BeB2S4 (No. 82), start: r²SCAN by GW (G0W0 from r2SCAN) -> theoretical band gap 3.80 eV
ScAuSi (No. 187) by HSE06 -> theoretical band gap 0.00 eV
Mg2NbN3 (C2/m) by HSE06 -> theoretical band gap 1.84 eV
Lu2TiO5 (No. 12) by HSE06 -> theoretical band gap 4.57 eV
NaCo2O3(OH) (No. 11) by HSE06 -> theoretical band gap 4.02 eV
FeCl2 (Cmc21) by r2SCAN+U -> theoretical band gap 2.83 eV
Na3P2S6Cl (No. 1) by HSE06 -> theoretical band gap 3.56 eV
KAlTiO4 (P31c) by HSE06 -> theoretical band gap 6.02 eV
cobaltous sulfide (No. 129) by r2SCAN+rVV10 -> theoretical band gap 0.00 eV
KRe2ON3 (No. 6), spin polarisation off by r2SCAN+rVV10 -> theoretical band gap 0.33 eV
NaMgP (No. 129) by DD-r2SCANH -> theoretical band gap 3.06 eV
HfSiO4 (I41/amd) by PBEsol -> theoretical band gap 5.37 eV; vs experiment: HfSiO4 (amorphous): band gap = 6.0 eV